When orthorhombic cadmium tin nitride in Pna2_1 is calculated with Meep, on r2SCAN+rVV10 with the gap of HSE06, the extinction ratio of the wire-grid polariser at a wavelength of 193 nm is 38.5 dB and the WGP transmission T (λ = 193 nm) is 29 %. We ran r²SCAN on YBiAl2O6 in Pmc21 and found that its magnetization M is 0.00 μB/atom. We ran Boltzmann equation in r2SCAN on PbAl2O4 in Ama2 (temperature: 300) and found that its average lattice thermal conductivity at 300 K from the Boltzmann transport equation with r2SCAN is 2.25 W/(m·K), its smallest principal value of the lattice thermal conductivity tensor at 300 K from the Boltzmann transport equation with r²SCAN is 1.91 W/(m·K), its max/min LTC anisotropy at 300 K (DFT-r2SCAN + BTE) is 1.50, its mode-averaged phonon linewidth normalized by frequency at 300 K with the r2SCAN meta-GGA is 2.8 % and its r2SCAN BTE coherent share of κ_lat at 300 K is 16.36 %. We ran r²SCAN on GaSiCN in P3m1 (temperature: 300) and found that its κ_L along c at 300 K (r2SCAN-BTE) is 172.23 W/(m·K). We ran r2SCANh on rhombohedral AlCuLa2O6 in R-3 and found that its magnetization M is 0.00 μB/atom. When tetragonal SnMgSb2 in I-42d (temperature: 300) is calculated with r2SCAN+rVV10, the r2SCAN Boltzmann-transport lattice thermal conductivity κ_l along the best-conducting direction at 300 K is 8.00 W/(m·K), the κ_L (avg., isotopically pure, 300 K, r2SCAN-BTE) is 8.03 W/(m·K), the four-phonon contribution to the total scattering rate of heat-carrying phonons at 300 K (BTE, r2SCAN) is 18.6 %, the phonon mean-free-path at a normalised accumulated thermal conductivity of 0.5 at 300 K (Peierls–Boltzmann equation, r²SCAN) is 330.8 nm, the a-axis lattice thermal conductivity at 300 K (r2SCAN, phonon BTE) is 7.87 W/(m·K) and the b-axis lattice thermal conductivity at 300 K from the Boltzmann transport equation with r2SCAN is 7.87 W/(m·K). We ran r²SCAN on trigonal AlNiCo2Fe2 in P-3m1 and found that its bulk modulus K is 183 GPa. We ran r²SCAN on tetragonal Bi7Ni6Sc7Ca2Te2 in I-4m2 (NSP calculation) and found that its density ρ is 7.55 g cm⁻³, its atomisation energy per atom is 4.26 eV per atom and its electronic density of states at the Fermi level N(E_F) is 0.058 per eV per atom. We ran r²SCAN on a (100)-oriented tetragonal Al3Co2Mn5V2 surface in I-4m2 and found that its γ_surf is 2.04 J m-2. We ran r²SCAN on hexagonal Ti4AlSi2N8 in P6_3mc and found that its calculated E_g is 0.00 eV. We ran r²SCAN on a (010)-oriented orthorhombic Al3ZnAs3S surface in Pmn2_1 and found that its γ_surf is 0.56 J m-2. In experiments on P4O10 (phase not stated), the density is 2300 kg/m³ (298 K) and the cohesive energy is 6734.3 kJ/mol (298 K). We ran r²SCAN on monoclinic phosphorus pentoxide in C2/c and found that its density ρ is 3.25 g cm⁻³, its energy relative to the most stable decomposition products is 154 meV per atom and its atomisation energy per atom is 4.96 eV per atom. When a (110)-oriented cubic IrCoFe2 surface in Fm-3m is calculated with r²SCAN, the γ_surf is 2.36 J m-2. In the lab, CdTe (F-43m) shows an electronic permittivity of 7.1 (zincblende, 300 K). We ran r²SCAN on zinc-blende cadmium telluride in F-43m and found that its electronic dielectric permittivity ε_el (r2SCAN meta-GGA) is 7.46. We ran HSE06 on 2H-NbLiSe2 in P6_3/mmc and found that its N_v*K* (electrons, HSE06) is 5.9, its smallest principal electron effective mass (HSE06) is 0.41 m0, its maximum eigenvalue of the electron effective mass tensor at the HSE06 level is 0.62 m0, its minimum same-k energy spacing from the lowest conduction band to the next near the conduction band minimum in HSE06 is 0.57 eV, its assured electron complexity factor (HSE06) is 5.9 and its assured electron density-of-states effective mass (HSE06) is 1.73 m0. When monoclinic NbTiO4 in C2/m is calculated with r2SCAN+U, the density ρ is 5.10 g cm⁻³ and the energy relative to the most stable decomposition products is 29 meV per atom.